First-principles data

Task: estimate the r2SCAN ΔSCF on HSE06 geometries result for a Si atom (bonded to 2 O at 1.62 to 1.66 Å and 2 Si at 2.34 Å; bonded to the added O; 1.3 Å into the Si from the interface) at a regular Si-Si bond with added O (charge 0; 1.1 Å into the Si from the interface) in a stack of nitrided Si(001)/SiO2 stack (remark: atoms' shifts narrowly missed their lab check; one small model of the interface; the frozen core made Si's shifts 12% too large in test molecules).
Answer: Si 2p binding energy shift with respect to the same atom without the defect 0.69 eV

Task: estimate the PBEsol ΔSCF on HSE06 geometries result for an added Si atom (bonded to 3 N at 1.76 to 1.79 Å and 1 Si at 2.40 Å; 6.6 Å into the amorphous Si3N4 from the interface) at interstitial Si (charge 0; 6.6 Å into the amorphous Si3N4 from the interface) in a stack of SiO2/Si3N4 (remark: atoms' shifts narrowly missed their lab check; one small model of the interface; includes a wider rearrangement of the stack; a bond of the stack has broken; the frozen core made Si's shifts 12% too large in test molecules).
Answer: Si 2p CLS vs. mean BE inside defect-free a-Si3N4 -1.28 eV, silicon 2p chemical shift excluding final-state screening, referred to the average photoemission line inside the amorphous Si3N4 film without the defect -1.03 eV and final-state term in ΔE_B(Si 2p), taking the interior mean of the defect-free amorphous Si3N4 as zero -0.25 eV

Task: estimate the HSE06 ΔSCF result for a Si atom (bonded to 3 O at 1.62 to 1.64 Å and 1 Si at 2.52 Å; 1.4 Å from the defect's centre; 3.1 Å into the amorphous SiO2 from the interface) at an O vacancy (charge 0; 2.2 Å into the amorphous SiO2 from the interface) in a stack of SiO2 layer on the 4H-SiC(11-20) surface (remark: atoms' shifts narrowly missed their lab check; one small model of the interface; the frozen core made Si's shifts 12% too large in test molecules; includes this model's interface dipole).
Answer: ΔBE(Si 2p) vs. the interior average of defect-free 4H-SiC 1.79 eV